Simulation summary

Calculations on trigonal CdZn5S5Se (P3m1) (+1.6% (10-10) biaxial strain, out-of-plane dimension fixed) with PBE yield an energy relative to the unstrained cell of 4.541 meV/atom and a mean in-plane stress, positive in tension of 2.238 GPa.